| compound | symmetry | case | functional | density of states within about 0.4 eV of the Fermi energy [states/eV per atom] |
|---|---|---|---|---|
| TaSnS4 | P21/m | - | MVS | 0.249 |
| PdPt2Ge | Fmmm, orthorhombic | Ag substitutional on Pt (13-fold site), 1 in 16 | HISS | 0.196 |
| Al9FeMg3Si5 | P-62m, hexagonal | - | GGA-PBEsol | 0.251 |
| GaCo2Zr5 | I4/mcm, tetragonal | Zn substitutional on Ga, 1 in 4 | GGA-PBEsol | 1.192 |
| ZnLa2N2 | I4/mmm, tetragonal | P substitutional on N, 1 in 10 | GGA-PBEsol | 0.358 |
| Sc2YN3 | P-3m1, trigonal | - | BLYP | 0.030 |
| CoTaSi | Pnma, orthorhombic | neutral vacancy on the Ta sublattice, 24-atom cell | optB88-vdW | 0.641 |
| Ta3W3C2N4 | P3m1 | V substituting for W (site 2 of 3), 16.7% V | r²SCAN | 0.186 |
| CuYP | P63/mmc, hexagonal | - | HSE | 0.372 |
| Zr4FeGa | P4/mcc | - | N12 | 1.226 |
| Sc8C3O | R-3m, rhombohedral | W substitutional on Sc (next to 3 C), 1 in 16 | LDA | 0.724 |
| Mg2CuPt11Ga2 | Cm | far pair | HSE | 0.483 |